When the (100) surface of ZrTa2N (P4/nmm) (9.9 Å film) is calculated with DFT (r2SCAN), the work function is 3.5 eV.